Computed values

formula & system & method & remark & initial-state chemical shift of the tin 3d binding energy for one atom 3.3 Å from the centre of the defect, referenced to the perfect lattice [eV] & initial-state Sn 3d core-level binding-energy shift relative to the perfect crystal, averaged over 2 atoms 4.5 Å from the defect center [eV] & initial-state Sn 3d core-level binding-energy shift relative to the perfect crystal (single atom 4.6 Å from the defect center, lower value of the 2 inequivalent sites at that distance) [eV] & initial-state chemical shift of the tin 3d binding energy, referenced to the perfect lattice, for the atom with the higher value of 2 distinct kinds lying 4.6 Å from the centre of the defect [eV] & initial-state chemical shift of the tin 3d binding energy for one atom 4.9 Å from the centre of the defect, referenced to the perfect lattice [eV] \\
\hline
rutile SnO$_2$ & Sb–vacancy defect pair ($\mathrm{Sb_{Sn}}$–$\mathrm{Vac_{Sn}}$), q = -3 & DFT-r2SCAN & such values missed their lab check, which had only other elements & -0.99 & -1.13 & -1.64 & -1.17 & -0.60 \\